DFT results

rVV10 predicts that monoclinic CdBiSbF8 (Cm, No. 8) has an E_form of -2.42 eV atom⁻¹.